Computed values

With r²SCAN+rVV10, we obtain for SmBiPo (Pnma) an average volume per atom of 32 A^3/atom.

With r²SCAN+U, we obtain for PtNiMgO4 (#74) a ΔEf of -1.5 eV atom⁻¹.

With r²SCAN+rVV10, we obtain for Zn(OH)2·2H2O (C2) a calculated density of 2.55 g/cc, an energy relative to the most stable decomposition products of 26 meV/atom and a cohesive energy of 3.61 eV atom⁻¹.

Calculations on Li2MnF4 (Cmmm) with GGA-PBE yield an average volume per atom of 12 A^3/atom.

Calculations on PdRb2H2 (#139) (start: r²SCAN) with G₀W₀@r²SCAN yield a smallest direct quasiparticle gap from G0W0 on top of r2SCAN of 2.50 eV and an energy of the minimum direct gap above Eg in r²SCAN-based G₀W₀ of 0.19 eV.

With r²SCAN+rVV10, we obtain for CoO2H (P212121) a ΔEf of -1.3 eV atom⁻¹.

With r²SCAN+U, we obtain for CrMnKF6 (#216) a ΔEf of -3.1 eV atom⁻¹.

Calculations on ZnPdScSi2 (#119) with r²SCAN yield a computed VBM–CBM gap of 0.0 eV.

With r²SCAN, we obtain for BaPd2Ge2 (I4/mmm) a magnetization M of 0.0 μ_B/atom.

With GGA-PBE, we obtain for Al3OsLa5 (#193) a calculated density of 6.05 g/cc, an energy relative to the most stable decomposition products of 147 meV/atom, a cohesive energy of 4.62 eV atom⁻¹ and an electronic density of states at the Fermi level N(EF) of 1.09 per eV per atom.

Calculations on ZrCl2 (#12) with r²SCAN+D4 yield a calculated density of 3.94 g/cc and an energy relative to the most stable decomposition products of 41 meV/atom.

Calculations on FeCuS2 (#92) with r²SCAN linear response, Monte Carlo yield an antiferromagnetic ordering temperature T_N from linear-response exchange parameters of 720 K. Experiment gives FeCuS2 (chalcopyrite, I-42d) a Néel temperature of 825 K.